Calculated properties

Compound  System  Theory  Remark  Energy of the conduction valley at 0.21 of the way from Γ to Z relative to the band edge (undoped host) [eV]  Change on doping in the energy of the conduction valley at 0.21 of the way from Γ to Z relative to the band edge [eV]  Energy of the conduction valley at R relative to the band edge (undoped host) [eV]  Change on doping in the energy of the conduction valley at R relative to the band edge [eV]
InAlP₂ (space group P-4m2) in which Si replaces 6.25% of the In atoms (6.8×10²⁰ cm⁻³)  atomically ordered alloy, neutral dopants on a regular lattice, r2SCAN cell of the dopant-free crystal, SOC off  r2SCAN  not checked against measurements  0.133  -0.050  0.264  -0.114
InAlP₂, P-4m2 phase, with 3.12% of P replaced by S (6.8 × 10^20 cm^-3)  atomically ordered alloy, neutral dopants on a regular lattice, r2SCAN cell of the dopant-free crystal, SOC off  r2SCAN  not checked against measurements  0.133  -0.016  0.264  -0.050